At the WC level, MoTi(110) surface (space group Pm-3m, no. 221) (film thickness 6.6 Å) shows a calculated energy gap of 0.00 eV. According to PET-OMat-S (machine-learned potential), Hf2RuNi (space group P4/mmm, no. 123) has a G_VRH of 57.97 GPa, a VRH Young's modulus of 155.9 GPa, a second-order elastic constant C11 of 262.2 GPa, a second-order elastic constant C12 of 110.6 GPa, a second-order elastic constant C13 of 135.7 GPa and a second-order elastic constant C33 of 215.3 GPa. According to PBEsol+D3, a two-dimensional crystal of ZnI2O6 (space group P3, no. 143) (1L) (remark: doubtful) has a conduction band minimum below the vacuum level of 1.77 eV. At the LDA level, a sheet of 3R-MoSSe (space group R3m) (3 layers) (remark: doubtful) shows an ionization potential (IP) of 5.93 eV. According to PBE, MnP-type NiGe(100) surface (film thickness 8.1 Å) has a surface energy per unit area of 1.69 J/m^2. At the PBE+D3+SOC level, a sheet of SnGeSe2S2 (remark: doubtful: it includes the strain energy of another functional's geometry) shows a mixing energy relative to isostructural SnGeSe4 and SnGeS4 sheets of -3.044 meV/atom. According to PBE, ordered Ga0.25Al0.75Sb(11-20) surface (space group R3m, no. 160) (film thickness 6.6 Å) has an ionization potential (IP) of 4.82 eV. At the PBE level, GaAl2As3(11-20) surface (space group P3m1, no. 156) (film thickness 8.0 Å) shows an ionization potential (IP) of 5.12 eV.